| Compound | Symmetry | Case | Method | Remark | Result |
|---|---|---|---|---|---|
| Co8Au (001) surface | I4/mmm, no. 139 | slab thickness = 3.5 Å | hybrid DFT (HSE06) | doubtful: it includes the strain energy of another functional's geometry | γ_surf 1.6 J/m^2 |
| Y3PdIn5 | P31m, no. 157 | neutral interstitial Pd, vs. pure elements, 27 atoms/cell | PET-OMAD-S (machine-learned potential) | - | ΔEf 0.4 eV |
| Y2IrAuC | P4/mmm, no. 123 | Ni incorporated on the Au sublattice, dopant: Ni, 25% | MGGAC | - | DOS within ~0.4 eV of EF 0.376 states/eV per atom |
| PtPdZn4 (100) surface | C2/m, no. 12 | slab thickness = 4.1 Å | HISS | - | DOS within ~0.2 eV of EF 0.314 states/eV per atom |
| HfVGa (100) surface | P4/nmm, no. 129 | slab thickness = 5.5 Å | HISS | - | work function φ 3.9 eV |
| anatase TiO2 | I41/amd | Ru substituting for Ti, 1 in 10 | DFT (PBEsol) | - | substitutional energy 7.4 eV |
| Al8C3N4 | R-3m, no. 166 | B incorporated on the C sublattice (6-fold site), 1/9 substitution | hybrid DFT (HSE06) | - | substitutional energy -0.4 eV |
| In7NP3As3 | Imm2, no. 44 | Si incorporated on the In sublattice (site 7 of 7), 1/14 substitution | r2SCAN+D3(BJ) | - | computed E_gap (HOMO-LUMO) 0.000 eV |
| SrIrZn2 (10-10) surface | P63/mmc, no. 194 | slab thickness = 7.4 Å | SevenNet-l3i5 (machine-learned potential) | - | γ_surf 0.7 J/m^2 |
| MnCoGe | P63/mmc | (10-10) surface, 7.0 Å film | hybrid DFT (HSE06) | doubtful: it includes the strain energy of another functional's geometry | γ_surf 1.5 J/m^2 |
| Cu3AgAl4O8 | R-3m, no. 166 | - | r2SCAN+D4 | - | E_f -2.3 eV atom⁻¹ |
| Mg4PdAu2 | - | (0001) thin film, about 15 Å thick, orientation given in the ordered crystal's axes, with cadmium in place of the outermost magnesium | DFT (PBEsol) | - | work function φ 4.1 eV |